DFT results

We ran DFT (PBEsol) on Co3Fe3Mn2Hf4 (P-1, no. 2) and found that its mass per unit volume is 12.11 g cm⁻³, its nearest-neighbor distance averaged over all atoms is 2.527 angstrom, its cell length a is 4.849 angstrom, its b is 4.873 angstrom, its c-axis lattice parameter is 8.263 angstrom and its mean bond length at the Co site for 6-fold coordination is 2.432 angstrom.